1. amorphous ternary oxide containing indium and gallium in a mole ratio of 1 to 2, In atom (neighbours O at 2.08, 2.10, 2.11, 2.14 and 2.25 Å; nearest metal Ga at 2.98 Å; 4.78 Å from the defect) at an O vacancy holding two H (charge +1; as H2; the missing O was bonded to 4 Ga; nearest metals Ga at 1.9 Å, Ga at 2.2 Å, Ga at 2.3 Å, Ga at 2.3 Å and Ga at 3.3 Å): LAK on r2SCAN geometries (remark: not checked against measurements; a learned potential made the glass; the isotropic part lacks core polarization; this form is never the stable one in HSE06) isotropic ¹¹⁵In hyperfine coupling 90.0 MHz, principal ¹¹⁵In hyperfine value (smallest in size) 87.0 MHz, principal ¹¹⁵In hyperfine value (middle in size) 87.0 MHz, principal ¹¹⁵In hyperfine value (largest in size) 95.0 MHz
2. Ga- and Nb-codoped o-ZrO2 (Pca2₁), Ga at 3.12% and Nb at 3.12% of the cation sublattice, zero stress, single Zr30GaNbO64 SQS, single domain, axis 1 ∥ long axis, axis 3 ∥ P (fluorite reference): r2SCAN+rVV10 clamped-ion piezoelectric constant e33 0.65 C/m², internal-strain part of the piezoelectric constant e33 -2.46 C/m², clamped-ion elastic constant C33 428 GPa
3. Sb-doped Ge (Fd-3m, 3.12 at.% substitutional Sb, 1.4×10²¹ cm⁻³), neutral dopants in a periodic supercell, undoped r2SCAN lattice parameters, without SOC, CBM taken at L: HSE06 on r2SCAN geometries (remark: not checked against measurements) number of free electrons per dopant 1
4. clean (110)-oriented RuAl surface, Al atom (bonded to O and 2 C, and to 2 Ru of the surface) of intact adsorbed AlMe2(OiPr), at a coverage of 1.00/nm²: PBEsol ΔSCF on r2SCAN+rVV10 geometries (remark: not checked against measurements; at best metastable, as a reacted form is lower) core-level Al 2p3/2 binding-energy shift (relative to Al bonded to O and 2 C in gaseous AlMe2(OiPr), after adding the adsorbate-free surface's work function) -1.90 eV
5. Sn2LaLi in Cmcm, structure optimized with r2SCAN, axes chosen so that b > a > c: r2SCAN + SOC ballistic conductance per area (across the (001) plane) 0.267 ×10¹⁵ S/m², ballistic conductance per area (across the (100) plane) 0.274 ×10¹⁵ S/m², ballistic conductance per area (across the (010) plane) 0.115 ×10¹⁵ S/m², ballistic conductance per area (across the (110) plane) 0.269 ×10¹⁵ S/m², ballistic conductance per area (across the (101) plane) 0.251 ×10¹⁵ S/m², ballistic conductance per area (across the (011) plane) 0.262 ×10¹⁵ S/m²
6. decomposition H2O* → OH* + H* over Si-terminated IrSi(011), indexed with b < a < c: r2SCAN+rVV10//rev-vdW-DF2 (remark: the same calculation in rev-vdW-DF2 missed its lab check) activation barrier from the adsorbed reactant 0.21 eV, energy of the transition state relative to the gas-phase reactant -0.71 eV
7. HfO2 + 25 at.% Ce (cation basis), orthorhombic Pbca, antipolar, σ = 0, single SQS configuration, Hf24Ce8O64: r2SCAN+rVV10 shortest edge of the pseudocubic cell 5.122 Å, middle edge of the pseudocubic cell 5.156 Å, longest edge of the pseudocubic cell 5.297 Å
8. P21/c monoclinic phase of Hf0.5Zr0.5O2 with Sc dopants on 12.5% of cation sites and Ta co-dopants on 12.5%, σ = 0, single SQS configuration, Hf12Zr12Sc4Ta4O64: DFT (r2SCAN) (remark: not checked against measurements) energy relative to the polar Pca21 phase -56.7 meV per formula unit
9. isolated slab with 6 metal-atom layers built from bulk P42/nmc ZrO2 in the (101) orientation, 3.6 × 3.6 × 5.2 Å cell setting, bare surfaces, 2 Zr replaced by Al in the 2nd cation layer and 1 O removed from the slab per 45 Å² cell: one-shot HSE06 on r2SCAN+rVV10 orbitals and geometries (remark: not checked against measurements) solution energy (taking up corundum and giving off monoclinic ZrO2) 0.589 eV per Al
10. 180° DW on (100) in o-HfO2 (Pca21), same tetragonal pattern in both domains, half-unit-cell polar-layer offset, 0% strain along a and -3% along b, both perpendicular to the polarization: DFT (r2SCAN) (remark: not checked against measurements; the cell's two walls differ) wall energy 513.2 mJ/m²
11. amorphous Ga2O3, Ga atom (bonded to 4 O; 3.40 Å from the defect) at interstitial H (charge +1; as a hydroxyl; nearest metals Ga at 2.5 Å, Ga at 2.6 Å, Ga at 2.9 Å, Ga at 3.0 Å and Ga at 3.3 Å): DFT (r2SCAN) (remark: such values missed their lab check; a learned potential made the glass) quadrupole coupling C_Q of ⁷¹Ga 18.4 MHz, field-gradient asymmetry η 0.65
12. a-InGaZnO (In:Ga:Zn = 1:3:2), Zn atom (bonded to 4 O; to 5 O without the defect; 2.62 Å from the defect) at an O vacancy holding one H (charge -1; as H on metal; the missing O was bonded to 2 In, 1 Ga and 1 Zn; nearest metals Ga at 1.8 Å, In at 1.9 Å, Zn at 2.6 Å, In at 3.0 Å and Ga at 3.6 Å): HSE06 on r2SCAN geometries (remark: such values missed their lab check; a learned potential made the glass; it may ionize in a larger cell; metals trap two of the electrons, and in HSE06 such forms are almost never as stable as charge +1) quadrupole coupling C_Q of ⁶⁷Zn 29.1 MHz